## hexagonal germanium oxide, Ge-site vacancy, charge -1, spin 1/2, about C1 symmetry, nucleus: Ge with 4 O at 1.73 to 1.74 Å, 4.42 Å from the atom with the most spin
HSE06 results
remark: this charge is never the stable one; the isotropic part lacks core polarization
a<sub>iso</sub>(⁷³Ge): 0.85 MHz
⁷³Ge axial hyperfine parameter b (defined by A∥ = a + 2b): 0.03 MHz

## zinc-blende SiGe, Si-site vacancy neighboring an interstitial H atom, an ordered alloy, charge 0, spin 1/2, about Cs symmetry, nucleus: Ge with 3 Si at 2.40 to 2.50 Å and 1 H at 2.75 Å, 3.71 Å from the atom with the most spin, mean of 2 alike
r²SCAN on HSE06 geometries results
remark: rough, as it's sensitive to the k-mesh; the isotropic part lacks core polarization
a<sub>iso</sub>(⁷³Ge): -23.9 MHz
⁷³Ge axial hyperfine parameter b (defined by A∥ = a + 2b): -1.34 MHz

## alpha-germanium, Ge vacancy neighboring a Ge vacancy, at the measured lattice, charge -3, spin 1/2, about C1 symmetry, nucleus: Ge with 4 Ge at 2.46 to 2.52 Å, 5.63 Å from the atom with the most spin
PBEsol on HSE06 geometries results
remark: probably depends on the cell's size; sensitive to the k-mesh; rough, as it's sensitive to the k-mesh; the isotropic part lacks core polarization
a<sub>iso</sub>(⁷³Ge): -12.7 MHz
⁷³Ge axial hyperfine parameter b (defined by A∥ = a + 2b): -0.76 MHz